Simulation summary

When Na₃Fe₅O₉ (space group #15) is calculated with r2SCAN+U, the hole mass 6° off the a-axis is 8.9 mₑ, the effective hole mass parallel to b is 11 mₑ and the hole mass 6° off the ab-plane normal is 19 mₑ.
We ran r²SCAN on Sc₅Co₄Sn (space group #123) and found that its μ_0M is 0.12 T and its P(E_F) is 27 %.
We ran r²SCAN on Sc₂Ti₂Ge₂N (space group #139) and found that its germanium 4p occupation number per atom is 3.3, its occupied Ge 4p band center relative to the Fermi level is -2.72 eV, its nitrogen 2p occupation number per atom is 4.1 and its occupied N 2p band center relative to the Fermi level is -5.34 eV.
We ran r²SCAN on HfZn₁₁Al (space group #12) and found that its Hf 5d partial density of states at the Fermi level per eV per Hf atom is 0.97, its Zn 3d partial density of states at the Fermi level per eV per Zn atom is 0.006 and its Al 3p partial density of states at the Fermi level per eV per Al atom is 0.19.
We ran r2SCAN+rVV10 on La₆Sb₃Te₂Se (space group #12) and found that its occupied Sb 5p band center relative to the Fermi level is -2.42 eV, its tellurium 5s occupation number per atom is 1.6, its occupied Te 5s band center relative to the Fermi level is -12.10 eV, its tellurium 5p occupation number per atom is 4.4, its occupied Te 5p band center relative to the Fermi level is -3.89 eV and its selenium 4p occupation number per atom is 4.6.
When YAu₂Zn₃ (space group #191) is calculated with r²SCAN, the minimum Zn–Zn interatomic distance is 2.64 Å, the shortest Au–Zn bond length is 2.69 Å and the shortest Y–Au bond length is 3.05 Å.
We ran r2SCAN+rVV10 on MnMoSe₄ (space group #187) and found that its shortest Mn–Se bond length is 2.46 Å and its shortest Mo–Se bond length is 2.54 Å.
We ran HSE06 on Tl₅CrSe₄ (space group #12) and found that its calculated electronic band gap is 0.14 eV.
When Pb(HF₂)F₃ (space group #15) is calculated with r2SCAN+rVV10, the shortest H–F bond length is 1.14 Å and the shortest Pb–F bond length is 1.97 Å.
We ran r2SCAN+SOC on Cd2ZrF8 (space group I-42m) and found that its magnitude of the valence-band spin splitting is 2 meV and its CB spin splitting is 0.00 meV.
We ran r2SCAN+rVV10 on K₅CuP₂ (space group #166) and found that its average volume per atom is 28.3 Å³/atom.
We ran r²SCAN on Ho₅In₃ (space group #193) and found that its formation enthalpy is -0.51 eV per atom.
We ran r²SCAN on Mg₈AuSn₂ (space group #71) and found that its hyperbolic bandwidth is 0.00 eV and its mean interband ε″ (800–2500 nm) is 37.
We ran r²SCAN on Sc₃Rh₄In (space group #166) and found that its average volume per atom is 16.4 Å³/atom.
We ran r²SCAN on Pt₃Zn₂Al (space group #164) and found that its Pt 5d partial density of states at the Fermi level per eV per Pt atom is 0.38, its Zn 3d partial density of states at the Fermi level per eV per Zn atom is 0.009 and its Al 3p partial density of states at the Fermi level per eV per Al atom is 0.38.
When RbGeSbO₅ (space group #33) is calculated with r²SCAN, the energy separation between the two highest valence bands is 0.00 eV.
When vacancy-ordered double perovskite cesium hexachlorotungstate(IV) is calculated with r2SCAN+U+rVV10, the magnitude of the W spin magnetic moment with spin-orbit coupling is 1.24 Bohr magnetons.
When In₄Ti₃Br₁₂ (space group #8) is calculated with r2SCAN+U+rVV10, the theoretical density is 4.45 g/cm^3.
We ran r2SCAN+rVV10 on RbTl2LaCl6 (space group R3) and found that its lanthanum 4f occupation number per atom is 0.2, its centre of gravity of the occupied La 4f states with respect to the top of the valence band is -1.20 eV, its chlorine 3p occupation number per atom is 5.5 and its centre of gravity of the occupied Cl 3p states with respect to the top of the valence band is -1.49 eV.
We ran r²SCAN on Ca2Cu3ZnSi4 (space group P-4m2) and found that its ε_2 at 0.5 eV excluding the intraband (Drude) term is 37, its ε_2 at 0.75 eV excluding the intraband (Drude) term is 28, its ε_2 at 1 eV excluding the intraband (Drude) term is 19, its ε_2 at 1.25 eV excluding the intraband (Drude) term is 14, its ε_2 at 1.5 eV excluding the intraband (Drude) term is 11 and its ε_2 at 2 eV excluding the intraband (Drude) term is 13.
When TlCrSnBr6 (space group P312) is calculated with HSE06, the calculated min. direct gap is 1.92 eV and the calculated band gap including spin-orbit coupling is 1.83 eV.
We ran r2SCAN+rVV10 on Tl4N2Br5 (space group C2/m) and found that its electronic density of states N(E_F) with SO coupling is 0.29 per eV per atom.
We ran r²SCAN on MgCoNiGa (space group #216) and found that its mean Bader basin volume V_Bader of Mg is 4.9 Å³, its mean Bader basin volume V_Bader of Co is 15.2 Å³, its mean Bader basin volume V_Bader of Ni is 15.7 Å³ and its mean Bader basin volume V_Bader of Ga is 14.6 Å³.
We ran r2SCAN+SOC on Pb₂HgI₄ (space group #166) and found that its magnitude of the valence-band spin splitting is 0.00 meV, its k-linear spin-splitting coefficient of the valence band is 0.00 eV Å, its CB spin splitting is 0.00 meV and its CB spin-splitting coefficient α is 0.00 eV Å.